DFT results

V3CrO4Br4, sheet
functional: DFT-PBE
remark: doubtful
energy of mixing from VOBr and CrOBr as such sheets: 2.160 meV/atom